Simulation summary

| formula | symmetry | theory | cell volume per atom [Å³/atom] |
|---|---|---|---|
| Sr3Ga2N4 | #15 | r2SCAN meta-GGA | 16 |
| BaPd2Bi2 | #139 | r²SCAN+rVV10 | 27 |
| Ca3Pd2Zn3 | #63 | r2SCAN meta-GGA | 22 |
| SrPd2InGa | P4/nmm | r2SCAN meta-GGA | 21 |